DFT results

Formula	Space group	System	Method	Energy given off on taking up CH4 [eV per molecule]	Mass that the first step takes up as CH4 [%]
La1 Li1 Tl1	P6̄2m, #189	species: CH4	r2SCAN	2.85	0.70